Calculated properties

crystal & symmetry & functional & surface energy [J/m2] \\
\hline
PaLiO$_{3}$(010) & Cmcm & r2SCAN+rVV10 & 0.56 \\
ZrSeS(20$\bar{1}$) & C2/m & r2SCAN+rVV10 & 0.28 \\